First-principles data

Ti3Ni4Bi4 intermetallic [I-42m] was studied in SevenNet-0+D3(BJ) (machine-learned potential), where its C44 equals 22.54 GPa, its highest Gamma-point phonon wavenumber of the calculated cell equals 237.6 cm-1, its ν_H equals 0.387, its v_L (polycrystal) equals 4.154 km s⁻¹, its polycrystalline shear wave velocity equals 1.783 km s⁻¹ and its Θ_D (elastic) equals 223.5 K. barium zincate [P3_121] was studied in HSE06 hybrid DFT, where its C44 equals 41.99 GPa, its ν_H equals 0.321, its v_L (polycrystal) equals 4.938 km s⁻¹, its polycrystalline shear wave velocity equals 2.534 km s⁻¹ and its Θ_D (elastic) equals 329.7 K. BaAgGa3 intermetallic [I4mm] was studied in PET-OMat-S (machine-learned potential), where its C44 equals 26.86 GPa, its ν_H equals 0.279, its v_L (polycrystal) equals 3.413 km s⁻¹, its polycrystalline shear wave velocity equals 1.890 km s⁻¹ and its Θ_D (elastic) equals 217.7 K. the mercury zinc telluride Hg2Zn3Te5 [I-4m2] was studied in Stillinger-Weber (force field), where its C44 equals 19.32 GPa, its ν_H equals 0.338, its v_L (polycrystal) equals 3.252 km s⁻¹, its polycrystalline shear wave velocity equals 1.610 km s⁻¹ and its Θ_D (elastic) equals 172.4 K. the tungsten iron silicide W2Fe3Si [P6_3/mmc] was studied in r2SCAN meta-GGA (remark: doubtful), where its C44 equals 121.2 GPa, its ν_H equals 0.260, its v_L (polycrystal) equals 5.832 km s⁻¹, its polycrystalline shear wave velocity equals 3.320 km s⁻¹ and its Θ_D (elastic) equals 471.7 K. In experiments on Cr3C2 (Pnma), the Poisson's ratio is 0.28. Within MACE-MPA-0 (machine-learned potential), Cr3C2 [R-3c] is found to have a C44 of 143.8 GPa, a ν_H of 0.340, a v_L (polycrystal) of 8.146 km s⁻¹, a polycrystalline shear wave velocity of 4.014 km s⁻¹ and a Θ_D (elastic) of 642.4 K. RuIr2Co intermetallic [I-4m2] was studied in PET-OMat-S (machine-learned potential), where its C44 equals 221.1 GPa and its ν_H equals 0.233. Within MACE-MPA-0 (machine-learned potential), Cs2MoOCl5 [I4mm] is found to have a C44 of 3.45 GPa, a ν_H of 0.330, a v_L (polycrystal) of 1.925 km s⁻¹, a polycrystalline shear wave velocity of 0.969 km s⁻¹ and a Θ_D (elastic) of 102.6 K. SrLa2Ag6 intermetallic [P6/mmm] was studied in PET-OMAD-S (machine-learned potential) (remark: doubtful: it relaxed to a cell whose proportions differ from the given one's by over 8%), where its C44 equals 20.15 GPa, its highest Gamma-point phonon wavenumber of the calculated cell equals 143.2 cm-1, its ν_H equals 0.336, its v_L (polycrystal) equals 3.117 km s⁻¹, its polycrystalline shear wave velocity equals 1.549 km s⁻¹ and its Θ_D (elastic) equals 180.0 K. Within MACE-MPA-0 (machine-learned potential), Mg2Zr2Cd intermetallic [I4/mmm] is found to have a C44 of 60.37 GPa, a ν_H of 0.301, a v_L (polycrystal) of 4.366 km s⁻¹, a polycrystalline shear wave velocity of 2.329 km s⁻¹ and a Θ_D (elastic) of 277.0 K. Sc3Zn2Ga intermetallic [P-3m1] was studied in PET-MAD-S 1.6 (machine-learned potential), where its C44 equals 35.50 GPa, its ν_H equals 0.262, its v_L (polycrystal) equals 5.099 km s⁻¹, its polycrystalline shear wave velocity equals 2.895 km s⁻¹ and its Θ_D (elastic) equals 362.0 K. Within PET-OMat-S (machine-learned potential), Ca4Ag3Bi intermetallic [R-3m] is found to have a C44 of 17.42 GPa, a ν_H of 0.291, a v_L (polycrystal) of 3.273 km s⁻¹, a polycrystalline shear wave velocity of 1.778 km s⁻¹ and a Θ_D (elastic) of 196.1 K. Within PET-OMAD-S (machine-learned potential), Ba2In5Al2Ga intermetallic [P-4m2] is found to have a C44 of 1.96 GPa, a highest Gamma-point phonon wavenumber of the calculated cell of 273.5 cm-1, an alloy formation enthalpy from the P-4m2 parent compounds Ba2In5Al3 and Ba2In5Ga3 of -1.472 meV/atom and a ν_H of 0.417. Ti4FeZn intermetallic [P4/mmm] was studied in MACE-MPA-0 (machine-learned potential), where its C44 equals 92.66 GPa, its ν_H equals 0.303, its v_L (polycrystal) equals 6.231 km s⁻¹, its polycrystalline shear wave velocity equals 3.312 km s⁻¹ and its Θ_D (elastic) equals 442.4 K. Au5Ag4Al [P4/mmm] was studied in EAM (force field) (remark: doubtful: it relaxed to a cell whose proportions differ from the given one's by over 8%), where its C44 equals 45.56 GPa, its ν_H equals 0.386, its v_L (polycrystal) equals 3.501 km s⁻¹, its polycrystalline shear wave velocity equals 1.511 km s⁻¹ and its Θ_D (elastic) equals 198.6 K. the niobium tungsten silicide NbW4Si10 [I4/mmm] was studied in MACE-MPA-0 (machine-learned potential), where its C44 equals 173.1 GPa and its ν_H equals 0.237. Within PET-OMat-S (machine-learned potential), HfNbCS [P-6m2] is found to have a C44 of 134.4 GPa, a ν_H of 0.238, a v_L (polycrystal) of 6.107 km s⁻¹, a polycrystalline shear wave velocity of 3.583 km s⁻¹ and a Θ_D (elastic) of 485.8 K. Within SevenNet-l3i5 (machine-learned potential), CaScAu4 intermetallic [P4/mmm] is found to have a C44 of 30.52 GPa, a ν_H of 0.359, a v_L (polycrystal) of 3.086 km s⁻¹, a polycrystalline shear wave velocity of 1.445 km s⁻¹ and a Θ_D (elastic) of 177.8 K. the titanium silicide Ti8Si [I4/mmm] was studied in PET-OMat-S (machine-learned potential), where its C44 equals 51.50 GPa, its ν_H equals 0.360, its v_L (polycrystal) equals 5.934 km s⁻¹, its polycrystalline shear wave velocity equals 2.771 km s⁻¹ and its Θ_D (elastic) equals 364.4 K. Within PET-OMat-S (machine-learned potential), Nb2Ru [P-3m1] is found to have a C44 of 96.17 GPa, a ν_H of 0.326, a v_L (polycrystal) of 5.815 km s⁻¹, a polycrystalline shear wave velocity of 2.958 km s⁻¹ and a Θ_D (elastic) of 386.1 K. Within SevenNet-0 (machine-learned potential), HgZnSTe [P-4m2] is found to have a C44 of 8.94 GPa and a ν_H of 0.393. Within SevenNet-l3i5 (machine-learned potential), Sc2Zr3Zn2 intermetallic [R3m] is found to have a C44 of 16.63 GPa, a ν_H of 0.388, a v_L (polycrystal) of 3.925 km s⁻¹, a polycrystalline shear wave velocity of 1.679 km s⁻¹ and a Θ_D (elastic) of 205.9 K. Within MACE-MPA-0 (machine-learned potential), Ni8Au intermetallic [I4/mmm] is found to have a C44 of 117.4 GPa and a ν_H of 0.311. Nb5S2 [I4/mmm] was studied in MACE-MPA-0 (machine-learned potential), where its C44 equals 31.95 GPa and its ν_H equals 0.288.